DFT results

Crystal	Symmetry	Functional	Remark	Energy of formation [eV/atom]
Ba2RuAlO6	Fm-3m	PBEsol	not the ground state	-2.36
Sr6PtBi2	P-62m	PET-OMat-S (machine-learned potential)	-	-0.69
Ru2Co3Ni5Ag6	P1	PBEsol	-	0.32
half-Heusler LuPtSb	-	HSE06	doubtful: it includes the strain energy of another functional's geometry	-1.40
CdHg6SeTe4S2	Cm	r2SCAN+D3(BJ)-ATM+SOC	doubtful: it includes the strain energy of another functional's geometry	-0.29
Ti2Sn	I4/mmm	r2SCAN	-	-0.35
TiMo2NbTe3Se5	Pm	r2SCAN+rVV10	-	-0.69
AuSnInSe3	Cmcm	r2SCAN	-	-0.45
Ga2Al10AsP7Sb4	Cm	optPBE-vdW	-	-0.42
LaB7C	P-6m2	MACE-MPA-0 (machine-learned potential)	-	0.29
ordered InP0.5Sb0.5	P-3m1	PBEsol	-	-0.01
NbCu2	P6/mmm	HSE06	doubtful: it includes the strain energy of another functional's geometry	0.04